r²SCAN predicts that ScSnGeSbSe₅ (space group P3m1) (+2% biaxial strain in the (0001) plane, other dimensions held) has an electron effective mass of 0.37 m_e.